First-principles data

Formula & Symmetry & System & Method & Remark & Result \\
\hline
Mg9Si5 & P63/m & Ge substituting for Si (site 2 of 3), 1 in 10 & DFT-PBEsol & - & near-Fermi-level density of states (DOS, window half-width ≈ 0.4 eV) 0.130 states/eV per atom \\
In3Ga2AlAs6 & Pmm2 & neutral As vacancy (site 2 of 4), 24-atom cell & SCAN+rVV10 & - & calculated widest band gap in the vicinity of the Fermi level 0.286 eV; calculated energy gap between occupied and unoccupied states 0.000 eV \\
Al6As3PSb2 & Pm & - & DFT-r2SCAN & - & formation enthalpy -0.49 eV atom⁻¹ \\
PbO2 & Pnma & (100) surface, 12.2 Å film & DFT-HSE06 & doubtful: this k-mesh is coarse for a metal & electron affinity (EA) 7.16 eV \\
fcc aluminium & - & neutral interstitial O atom, vs. pure elements, 27 atoms/cell & r2SCAN+rVV10 & doubtful: it includes the strain energy of another functional's geometry & defect formation energy -3.79 eV \\
Ca2HgBr6 & C2/m & sheet, 2 layers & HSE12s+SOC & - & calculated band gap Eg 3.32 eV \\
Ca4IrO6 & R-3c & In substituting for Ir, 1 in 4 & DFT-r2SCAN & - & calculated widest band gap in the vicinity of the Fermi level 2.825 eV; calculated energy gap between occupied and unoccupied states 0.000 eV \\
Cr2CuTe8Ti2 & Imm2 & - & DFT-PBEsol & - & calculated band gap Eg 0.00 eV \\
Ba2CaSr & F-43m & - & DFT-PBEsol & - & near-Fermi-level density of states (DOS, window half-width ≈ 0.2 eV) 1.558 states/eV per atom; Hill shear modulus 6.82 GPa; Young's modulus (Voigt–Reuss–Hill average) 17.05 GPa; C11 14.62 GPa; C12 9.74 GPa; C44 13.14 GPa \\
Al3As6BGa2 & Pm & neutral vacant Ga site (site 1 of 2), vs. pure elements, 24 atoms/cell & DFT-r2SCAN & doubtful: the cell, or its vacuum, may be too small for this result & defect formation energy 2.71 eV \\
Mo3Ta4W2 & P-3m1 & (10-10)-oriented surface, film thickness 15.6 Å & DFT-r2SCAN & - & surface formation energy 3.40 J/m2 \\
ZnC4H4O4 & C2 & neutral O vacancy (site 2 of 2), 52-atom cell, from the pure elements & SCAN & doubtful: it includes the strain energy of another functional's geometry & defect formation energy 4.52 eV \\